First-principles data

Q: What does DFT-r2SCAN give for cobalt ditelluride (Pbcn, No. 60)?
A: The density is 7.81 g/cm³, the energy above competing phases is 31 meV/atom, the cohesive energy is 3.23 eV/atom and the states at Fermi level is 0.32 per eV per atom.
Experimentally, CoTe2 (marcasite, Pnnm) has a density of 8 g/cm³ (from X-ray cell) and a cohesive energy of 3.1 eV per atom (atomization enthalpy at 298 K, emf cell).